Simulation summary

We ran PET-OMat-S (machine-learned potential) on a neutral Al vacancy (4-fold site) in theta-Al2O3 in C2/m (30-atom cell, Al-rich) and found that its formation energy is 11.94 eV.
We ran HSEsol on the (010) facet of orthorhombic AgBiS in Pnma (4.4 Å thick film) and found that its E<sub>vac</sub> − E<sub>CBM</sub> is 4.64 eV.
When a (11-20) film of YB2 (about 10 Å thick) is calculated with DFT-PBEsol, the N(E) within ~0.2 eV of E<sub>F</sub> is 0.478 states/eV per atom.
When hexagonal Pr<sub>2</sub>Co<sub>2</sub>I in P6<sub>3</sub>/mmc is calculated with DFT-PBE, the formation energy from the elements is -0.64 eV atom⁻¹.
We ran PET-OMAD-S (machine-learned potential) on the (110) surface of ScAlN2 in P4/mmm (4.3 Å film) and found that its specific surface energy is 1.21 J/m².
When rhombohedral Al<sub>6</sub>C<sub>3</sub>N<sub>2</sub> in R-3m is calculated with hybrid DFT (HSE06) (remark: doubtful), the computed widest gap in the density of states around E<sub>F</sub> is 0.245 eV.
We ran DFT-PBEsol on a neutral O vacancy defect (next to 1 Zn) in rhombohedral ZnTlGaO<sub>4</sub> in R3m (28-site supercell, all Δμ = 0 relative to the elemental phases) and found that its formation energy is 2.46 eV.
We ran PET-OMat-S (machine-learned potential) on a neutral Ga vacancy defect in orthorhombic strontium selenogallate in Cccm (28-site supercell, all Δμ = 0 relative to the elemental phases) and found that its formation energy is 3.39 eV.
When orthorhombic AlGa<sub>3</sub>Sb<sub>3</sub>As in Amm2 is calculated with PET-MAD-S 1.6 (machine-learned potential), the volume is 27.6 Å3/atom.
When the (001) facet of epsilon-dititanium nitride in P4<sub>2</sub>/mnm (9.1 Å thick film) is calculated with PET-MAD-S 1.6 (machine-learned potential), the specific surface energy is 2.94 J/m².
When a sheet of Sn2S3Se in Cm (3 layers) is calculated with DFT (LDA) (remark: doubtful), the ionization potential (IP) is 6.12 eV.
We ran DFT (LDA) on a Cr dopant on a Fe site in rhombohedral FeNiSi<sub>4</sub> in R-3m (1/4 substitution) and found that its N(E) within ~0.4 eV of E<sub>F</sub> is 0.412 states/eV per atom.